Computed values

α-cristobalite SiO2(101) with 4.9 single silanols per nm², C atom (in C2H6AlO; bonded to 3 H and O) of the adsorbed product of the step O-AlMe2* + N2O → O-AlMe(OMe)* + N2 (earlier: AlMe3 monomer binds at O-H and loses Me as CH4), coverage 0.61 per nm² by HSE06 ΔSCF on r2SCAN+rVV10 geometries (remark: its lab check passed, but had no case like this; the product may have lower forms) → E_B(C 1s) (adsorbate-free surface E_vac = 0, calibrated to one experimental line) 291.88 eV
bare, distorted (100) surface of cubic TaN, C atom (bonded to 2 F and C, and to Ta of the surface; C-F 1.38 to 1.42 Å, C-C 1.53 Å, C-surface Ta 2.27 Å) of intact adsorbed hexafluorobutadiene, adsorbate coverage of 0.65 per nm² by PBEsol ΔSCF on r2SCAN+rVV10 geometries (remark: its lab check passed, but had no case like this; the thin slab distorts; the surface is metastable, as it has a lower form; the slab is probably too thin, so it may be 0.4 eV off; at best metastable, as a reacted form is lower) → C 1s core-level binding energy relative to E_F (calibrated against one experimental peak) 288.16 eV
bare monoclinic HfO2(-111), C atom (bonded to O and Co, and to O of the surface) of intact adsorbed CoCp(CO)2, coverage 0.76 per nm² by PBEsol ΔSCF on r2SCAN+rVV10 geometries (remark: its lab check passed, but had no case like this; less sure, as electrons probably drifted into a level that the hole pulls down) → E_B(C 1s) (adsorbate-free surface E_vac = 0, calibrated to one experimental line) 292.17 eV
bare zinc-blende ZnS(110), C atom (bonded to 2 C and N) of intact adsorbed aniline, adsorbate coverage of 0.82 per nm² by r2SCAN ΔSCF on r2SCAN+rVV10 geometries (remark: its lab check passed, but had no case like this) → E_B(C 1s) (adsorbate-free surface E_vac = 0, calibrated to one experimental line) 291.34 eV
bare Cu(111) slab, C atom (bonded to H and C, and to 3 Cu of the surface; one of 2 alike) of intact adsorbed C2H2, adsorbate coverage of 1.14 per nm² by PBEsol ΔSCF on r2SCAN+rVV10 geometries → C 1s core-level binding energy relative to E_F (calibrated against one experimental peak) 283.80 eV
β-Si3N4 (0001) with surface densities of 6.0 nm⁻² for NH2 and 6.0 nm⁻² for NH, C atom (in C9H24N3Zr; bonded to 3 H and N; one of 3 alike) of the adsorbed product of the step N-H* + Zr(NEtMe)4 → N-Zr(NEtMe)3* + HNEtMe, adsorbate coverage of 0.67 per nm² by r2SCAN ΔSCF on r2SCAN+rVV10 geometries (remark: its lab check passed, but had no case like this; the product may have lower forms) → E_B(C 1s) (adsorbate-free surface E_vac = 0, calibrated to one experimental line) 289.18 eV
(010) β-Ga2O3 hydroxylated to 5.8 bridging and 5.8 terminal OH/nm², C atom (in C5H7O2; bonded to O and 2 C; one of 2 alike) of reacted acetylacetone (enol) (split into C5H7O2 (on Ga) and H (on O)), adsorbate coverage of 0.73 per nm² by r2SCAN ΔSCF on r2SCAN+rVV10 geometries (remark: its lab check passed, but had no case like this; other products may be lower) → E_B(C 1s) (adsorbate-free surface E_vac = 0, calibrated to one experimental line) 292.10 eV
AlN (0001) face with adsorbed fluorine (F/top-layer Al atomic ratio = 0.75), C atom (bonded to O and 2 C; one of 2 alike) of intact adsorbed acetylacetone (enol), adsorbate coverage of 1.00 per nm² by HSE06 ΔSCF on r2SCAN+rVV10 geometries (remark: its lab check passed, but had no case like this; the slab has an unscreened polarization field; the slab's own field lowers the top's lines by roughly 0.55 eV against the substrate's; a bond of the surface opens; less sure, as electrons probably drifted into a level that the hole pulls down) → E_B(C 1s) (adsorbate-free surface E_vac = 0, calibrated to one experimental line) 294.01 eV
bare Pnma-NiSi(010) (shortest cell edge along b), C atom (bonded to 2 H, N and C; C-N 1.49 Å, C-C 1.52 Å; one of 2 alike) of intact adsorbed SiH2(NEt2)2, adsorbate coverage of 0.44 per nm² by RPBE ΔSCF on r2SCAN+rVV10 geometries (remark: its lab check passed, but had no case like this; the thin slab distorts; the surface is metastable, as it has a lower form) → C 1s core-level binding energy relative to E_F (calibrated against one experimental peak) 285.82 eV
bare Pd(111) slab, C atom (bonded to H, O and 2 C) of intact adsorbed iPrOH, adsorbate coverage of 0.95 per nm² by RPBE ΔSCF on r2SCAN+rVV10 geometries → C 1s core-level binding energy relative to E_F (calibrated against one experimental peak) 286.28 eV
hydroxylated wurtzite ZnO(10-10), with 3.0 terminal OH, 3.0 bridging OH and 3.0 H2O per nm², C atom (in C8H24N4Ta; bonded to 3 H and N; one of 8 alike) of the adsorbed product of the step O-H* + Ta(NMe2)5 → O-Ta(NMe2)4* + HNMe2, coverage 0.75 per nm² by HSE06 ΔSCF on r2SCAN+rVV10 geometries (remark: its lab check passed, but had no case like this; the product may have lower forms) → E_B(C 1s) (adsorbate-free surface E_vac = 0, calibrated to one experimental line) 289.91 eV
bare Ta(110), C atom (in C2H5Ga; bonded to 2 H, C and Ga) of reacted GaEt3 (split into C2H5Ga (on Ta), C2H5 (on Ta), C2H4 (on Ta) and H (on Ta)), coverage 0.81 per nm² by RPBE ΔSCF on r2SCAN+rVV10 geometries (remark: its lab check passed, but had no case like this; other products may be lower; a charge-transfer final state, so the main line may lie higher) → C 1s core-level binding energy relative to E_F (calibrated against one experimental peak) 283.93 eV
clean (100)-oriented MgO surface, C atom (bonded to 3 H and C; one of 4 alike) of intact adsorbed Si(OEt)4, adsorbate coverage of 0.71 per nm² by HSE06 ΔSCF on r2SCAN+rVV10 geometries (remark: its lab check passed, but had no case like this) → E_B(C 1s) (adsorbate-free surface E_vac = 0, calibrated to one experimental line) 289.67 eV
bare α-Al2O3(1-102), C atom (in C2H3O2; bonded to 2 O and C) of reacted acetic acid (split into C2H3O2 (on Al) and H (on O)), coverage 0.82 per nm² by PBEsol ΔSCF on r2SCAN+rVV10 geometries (remark: other products may be lower; less sure, as electrons probably drifted into a level that the hole pulls down) → E_B(C 1s) (adsorbate-free surface E_vac = 0, calibrated to one experimental line) 294.36 eV
hexagonal La2O3 with a bare (0001) surface, C atom (bonded to O and 2 C, and to O of the surface) of intact adsorbed acetylacetone (enol), adsorbate coverage of 0.83 per nm² by r2SCAN ΔSCF on r2SCAN+rVV10 geometries (remark: its lab check passed, but had no case like this; at best metastable, as a reacted form is lower; a little less sure, as it converged slowly) → E_B(C 1s) (adsorbate-free surface E_vac = 0, calibrated to one experimental line) 292.28 eV
Mo(110)-(2×1) with 0.5 ML of O in threefold hollow sites, C atom (bonded to 2 H and 2 C; one of 2 alike) of intact adsorbed tricarbonyl(1,3-cyclohexadiene)ruthenium, adsorbate coverage of 0.89 per nm² by r2SCAN ΔSCF on r2SCAN+rVV10 geometries (remark: its lab check passed, but had no case like this; a bond of the surface opens; the hole is probably overscreened in this small cell; a charge-transfer final state, so the main line may lie higher) → C 1s core-level binding energy relative to E_F (calibrated against one experimental peak) 285.12 eV
clean (11-20) surface of the 4H polytype of SiC, C atom (in C5H7O2; bonded to 3 H and C; one of 2 alike) of reacted acetylacetone (enol) (split into C5H7O2 (on C and Si) and H (on C)), adsorbate coverage of 0.93 per nm² by PBEsol ΔSCF on r2SCAN+rVV10 geometries (remark: other products may be lower) → E_B(C 1s) (adsorbate-free surface E_vac = 0, calibrated to one experimental line) 289.95 eV, C 1s binding energy shift relative to the substrate peak 1.85 eV
clean (101)-oriented anatase-type TiO2 surface, C atom (bonded to 3 H and C) of intact adsorbed BuSH, adsorbate coverage of 0.86 per nm² by PBEsol ΔSCF on r2SCAN+rVV10 geometries (remark: its lab check passed, but had no case like this) → E_B(C 1s) (adsorbate-free surface E_vac = 0, calibrated to one experimental line) 290.06 eV
hydroxylated m-ZrO2(-111) slab with 4.5 bridge-bonded OH per nm² of surface, C atom (bonded to 3 H and C) of intact adsorbed EtCOOH, adsorbate coverage of 0.75 per nm² by HSE06 ΔSCF on r2SCAN+rVV10 geometries (remark: its lab check passed, but had no case like this; at best metastable, as a reacted form is lower; a bond of the surface opens) → E_B(C 1s) (adsorbate-free surface E_vac = 0, calibrated to one experimental line) 289.95 eV
TiN(111) with NH adsorbed at 100% of the lattice positions that the next N atoms would occupy, C atom (bonded to 3 H and Al; one of 2 alike) of intact adsorbed AlMe2Cl, adsorbate coverage of 1.08 per nm² by r2SCAN ΔSCF on r2SCAN+rVV10 geometries (remark: its lab check passed, but had no case like this; an idealized termination; a bond of the surface opens; the hole is probably overscreened in this small cell) → C 1s core-level binding energy relative to E_F (calibrated against one experimental peak) 283.58 eV
bare Co(0001) slab, C atom (bonded to 2 H and 2 C; one of 2 alike) of intact adsorbed BuSH, adsorbate coverage of 1.19 per nm² by PBEsol ΔSCF on r2SCAN+rVV10 geometries (remark: its lab check passed, but had no case like this; at best metastable, as a reacted form is lower; the hole is probably overscreened in this small cell) → C 1s core-level binding energy relative to E_F (calibrated against one experimental peak) 284.95 eV
silicon (100) surface in the 2×1 reconstruction with one chlorine atom bonded to each dimer atom, C atom (in CH2; bonded to 2 H, and to 2 Si of the surface) of reacted CH2 (inserted into a surface Si-Si bond), adsorbate coverage of 0.85 per nm² by PBEsol ΔSCF on r2SCAN+rVV10 geometries (remark: other products may be lower) → E_B(C 1s) (adsorbate-free surface E_vac = 0, calibrated to one experimental line) 289.12 eV
bare Pt(111) slab, C atom (in C3H9Si; bonded to 3 H and Si; one of 3 alike) of the adsorbed product of the step SiHMe3 → SiMe3* + H*, adsorbate coverage of 0.94 per nm² by RPBE ΔSCF on r2SCAN+rVV10 geometries (remark: its lab check passed, but had no case like this; the program warned about the relaxation's electronic state; the product may have lower forms) → C 1s core-level binding energy relative to E_F (calibrated against one experimental peak) 282.98 eV
clean (110)-oriented InP surface, C atom (in C6H18N3Ti; bonded to 3 H and N; one of 6 alike) of the adsorbed product of the step Ti(NMe2)4 → Ti(NMe2)3* + NMe2*, adsorbate coverage of 0.68 per nm² by HSE06 ΔSCF on r2SCAN+rVV10 geometries (remark: its lab check passed, but had no case like this; the product may have lower forms) → E_B(C 1s) (adsorbate-free surface E_vac = 0, calibrated to one experimental line) 290.71 eV
clean C54-TiSi2(001), C atom (bonded to 3 F, and to Si of the surface) of intact adsorbed CF3, adsorbate coverage of 0.64 per nm² by r2SCAN ΔSCF on r2SCAN+rVV10 geometries (remark: its lab check passed, but had no case like this; the thin slab distorts; the surface is metastable, as it has a lower form) → C 1s core-level binding energy relative to E_F (calibrated against one experimental peak) 290.72 eV
amorphous Ta2O5 with 4.7 OH per nm², C atom (in C8H26HfN4; bonded to 3 H and N; C-N 1.46 Å) of reacted Hf(NMe2)4 (turned into C8H26HfN4 (with H2 from the slab, on O)), coverage 0.79 per nm² by HSE06 ΔSCF on r2SCAN+rVV10 geometries (remark: its lab check passed, but had no case like this; one small patch, and a learned potential made the glass; the surface is metastable, as it has a lower form; other products may be lower) → E_B(C 1s) (adsorbate-free surface E_vac = 0, calibrated to one experimental line) 289.85 eV
clean (10-10)-oriented GaN surface, C atom (bonded to 3 H and C; one of 2 alike) of intact adsorbed acetylacetone (enol), adsorbate coverage of 1.01 per nm² by r2SCAN ΔSCF on r2SCAN+rVV10 geometries (remark: its lab check passed, but had no case like this; at best metastable, as a reacted form is lower) → E_B(C 1s) (adsorbate-free surface E_vac = 0, calibrated to one experimental line) 289.55 eV
0.25 ML O(hcp)/Ru(0001)-(2×2), C atom (bonded to 2 H, C and Si) of intact adsorbed (3-aminopropyl)triethoxysilane, adsorbate coverage of 0.57 per nm² by RPBE ΔSCF on r2SCAN+rVV10 geometries (remark: its lab check passed, but had no case like this) → C 1s core-level binding energy relative to E_F (calibrated against one experimental peak) 284.86 eV
clean, dimerized Si0.5Ge0.5(100) with p(2x2) dimer buckling, C atom (bonded to H, 2 C and O) of intact adsorbed iPrOH, adsorbate coverage of 0.82 per nm² by PBEsol ΔSCF on r2SCAN+rVV10 geometries (remark: one random arrangement of the alloy; less sure, as electrons probably drifted into a level that the hole pulls down) → E_B(C 1s) (adsorbate-free surface E_vac = 0, calibrated to one experimental line) 292.02 eV
bare Ge(100), with buckled dimers (p(2×2)), C atom (bonded to H and 2 C, and to Ge of the surface) of intact adsorbed MgCp2, coverage 0.78 per nm² by HSE06 ΔSCF on r2SCAN+rVV10 geometries (remark: its lab check passed, but had no case like this; partly dissociated, with a bond stretched by over 18%) → E_B(C 1s) (adsorbate-free surface E_vac = 0, calibrated to one experimental line) 289.28 eV